First-principles data

CrI₂ (chromium(II) iodide) in No. 12
functional: r2SCAN+U+rVV10
electron effective mass along the b axis: 0.63 m0
electron effective mass perpendicular to the ab plane: 10 m0
electron effective mass along the a axis: 27 m0

Na₂DyHoTe₄ in No. 10
functional: r2SCAN+rVV10
effective electron mass at 3° to the a direction: 0.39 m0
electron effective mass along the b axis: 0.40 m0
effective electron mass at 3° to the ab-plane normal: 0.63 m0

Co6OF11 in C2
functional: r2SCAN+U
electron effective mass along the b axis: 4.7 m0

CdP2O6 in P212121
functional: DFT-r2SCAN
electron effective mass along the c axis: 0.50 m0
electron effective mass along the a axis: 0.55 m0
electron effective mass along the b axis: 0.58 m0

CaCrIrO6 in P-31c
functional: DFT-r2SCAN
in-plane (ab) electron effective mass: 2.5 m0
electron effective mass along the c axis: 8.8 m0

Cs2Sc2ZrTe6 in C2/m
functional: r2SCAN+rVV10
electron effective mass along the b axis: 0.46 m0
effective electron mass at 3° to the a direction: 0.58 m0
effective electron mass at 3° to the ab-plane normal: 2.0 m0

Tl₃VO₄ (thallium(I) orthovanadate) in No. 44
functional: DFT-r2SCAN
electron effective mass along the a axis: 0.64 m0
electron effective mass along the b axis: 0.93 m0
electron effective mass along the c axis: 6.5 m0

Ru2AsP3 in Pm
functional: DFT-r2SCAN
mn* at 9° to the bc-plane normal: 0.43 m0
electron effective mass along the b axis: 0.74 m0
effective mass of electrons at an angle of 9° to the crystallographic c axis: 1.8 m0

YbClF in No. 129
functional: DFT-r2SCAN
in-plane (ab) electron effective mass: 0.51 m0
electron effective mass along the c axis: 0.97 m0

Li₂CaMnI₆ in No. 146
functional: r2SCAN+U+rVV10
in-plane (ab) electron effective mass: 2.4 m0
electron effective mass along the c axis: 6.3 m0

LiBrO₄·H₂O in No. 15
functional: DFT-r2SCAN
electron effective mass along the b axis: 0.78 m0
effective electron mass at 10° to the ab-plane normal: 0.90 m0
effective electron mass at 10° to the a direction: 1.1 m0

C7H7ClO2S in P21/c
functional: r2SCAN+rVV10
effective electron mass at 11° to the a direction: 2.9 m0
electron effective mass along the b axis: 11 m0
effective electron mass at 11° to the ab-plane normal: 12 m0

CaSc₂TiO₆ in No. 146
functional: DFT-r2SCAN
in-plane (ab) electron effective mass: 9.8 m0
electron effective mass along the c axis: 13 m0

Li₆CrO₅Br in No. 119
functional: r2SCAN+U
in-plane (ab) electron effective mass: 6.2 m0
electron effective mass along the c axis: 2.1 m0

InAt in No. 63
functional: r2SCAN+rVV10
electron effective mass along the c axis: 0.11 m0
electron effective mass along the a axis: 0.18 m0
electron effective mass along the b axis: 0.31 m0

KTlMoCl₆ in No. 163
functional: r2SCAN+U+rVV10
in-plane (ab) electron effective mass: 5.6 m0

C16H12N2O6Zn in P-1
functional: r2SCAN+rVV10
effective electron mass at 12° to the a direction: 1.9 m0
me* at 18° from the (010) plane normal: 4.3 m0

MgSnTeO₆ in No. 163
functional: DFT-r2SCAN
in-plane (ab) electron effective mass: 0.31 m0
electron effective mass along the c axis: 0.29 m0

K₂MnZr₂S₆ in No. 12
functional: r2SCAN+rVV10
effective electron mass at 2° to the a direction: 0.76 m0
electron effective mass along the b axis: 0.94 m0
effective electron mass at 2° to the ab-plane normal: 2.4 m0

In2GeTe4 in I-4
functional: r2SCAN+rVV10
in-plane (ab) electron effective mass: 0.39 m0
electron effective mass along the c axis: 0.86 m0

LiSr₄Si₄N₈F in No. 104
functional: DFT-r2SCAN
in-plane (ab) electron effective mass: 0.60 m0
electron effective mass along the c axis: 1.3 m0

NaCd₂CrF₈ in No. 65
functional: r2SCAN+U
electron effective mass along the a axis: 0.86 m0
electron effective mass along the b axis: 2.3 m0
electron effective mass along the c axis: 3.3 m0

Cs3LiPa2Se6 in C2/m
functional: r2SCAN+rVV10
effective mass of electrons at an angle of 16° to the crystallographic c axis: 1.8 m0
mn* at 16° to the bc-plane normal: 2.1 m0
electron effective mass along the b axis: 2.4 m0

GdPSeS3 in P21/m
functional: r2SCAN+rVV10
mn* at 3° to the bc-plane normal: 0.95 m0
electron effective mass along the b axis: 1.0 m0
effective mass of electrons at an angle of 3° to the crystallographic c axis: 2.5 m0

Ba₂IBrF₂ in No. 99
functional: r2SCAN+rVV10
in-plane (ab) electron effective mass: 0.39 m0
electron effective mass along the c axis: 0.99 m0

Sm₂TiO₅ in No. 62
functional: DFT-r2SCAN
electron effective mass along the b axis: 1.6 m0
electron effective mass along the c axis: 1.9 m0

CH6N8O5 in P21/m
functional: r2SCAN+rVV10
electron effective mass along the b axis: 18 m0
electron effective mass along the a axis: 18 m0

CsTiW₂O₈ in No. 12
functional: r2SCAN+U
electron effective mass along the a axis: 0.87 m0
electron effective mass along the b axis: 1.9 m0
electron effective mass along the c axis: 8.8 m0

LaPdIrO₆ in No. 163
functional: DFT-r2SCAN
in-plane (ab) electron effective mass: 14 m0
electron effective mass along the c axis: 37 m0

Sn(AsO4)(OH) in P-1
functional: DFT-r2SCAN
effective mass of electrons at an angle of 20° to [111]: 0.41 m0
effective mass of electrons at an angle of 22° to [11̄0]: 0.43 m0
effective mass of electrons at an angle of 5° to [111̄]: 0.45 m0

LaAuOS in Cmme
functional: DFT-r2SCAN
electron effective mass along the a axis: 0.50 m0
electron effective mass along the b axis: 1.2 m0
electron effective mass along the c axis: 2.0 m0

C15H19ClN2Pd in P-1
functional: r2SCAN+rVV10
electron effective mass at 4° from the b axis: 7.0 m0
mn* at 10° to the bc-plane normal: 38 m0